At the GGA-PBEsol level, Ac4 N2 O2 Se1 (C2/m) shows a mean atomic volume of 24 Å³ per atom. According to GGA-PBEsol, K1 Li2 Sb1 (R-3m) has an elastic Debye temperature θ_D of 250.6 K. According to r²SCAN, ordered Sc2Se1.5S0.5Te (C2) (-2% biaxial strain parallel to (010)) has a strain energy per atom of 8.767 meV/atom and a mean in-plane stress (negative in compression) of -2.716 GPa. At the r2SCAN+rVV10 level, Cd2 Ga2 S5 (P-3m1) shows a calculated energy gap of 0.9 eV. At the evGW@r2SCAN level, ordered BeZnTe1.5Se0.5 (Pm) shows a calculated energy gap of 2.9 eV. At the GLLB-SC level, Bi1 Cs1 K2 (Fm-3m) shows a calculated lowest direct bandgap of 2.043 eV. At the GGA-PBEsol level, Ba1 Ni2 P2 (I4/mmm) (P = 1.5 GPa) shows a mean atomic volume of 17 Å³ per atom. According to WC, Au2 Mg1 Sn1 (Fm-3m) has an enthalpy of formation of -0.4 eV per atom. According to r²SCAN, ordered Zn0.5Cd0.5SiGeO5 (C2) has an average ε_∞ of 3.494 and a long-wavelength refractive index n_∞ averaged over polarisation directions of 1.869. According to HSE, C2 Mo2 Ta1 V1 (Cm) has a calculated energy gap of 0.0 eV. According to HSE, PbGe5C2 (Pmm2) has a density of states within about 0.4 eV of the Fermi energy of 0.042 states/eV per atom. According to HSE, Na2LaBiSeS3 (Pm) has a calculated energy gap of 2.4 eV. At the PET-OMat-S (machine-learned potential) level, Mo2Rh3Ni (P-6m2) (remark: without LO-TO splitting) shows a highest phonon wavenumber at q = 0 (without LO–TO splitting) of 248 cm^-1. According to r²SCAN, Mo1 Nb2 Ru9 (P-3m1) has a mean atomic volume of 14 Å³ per atom. According to rVV10, Si3GeS6Se2 (P1) (remark: doubtful: it relaxed to a cell whose proportions differ from the given one's by over 8%) has a B_0 of 18 GPa. According to HSE, Cl6 Sn1 Sr1 (Fm-3m) has an enthalpy of formation of -1.5 eV per atom.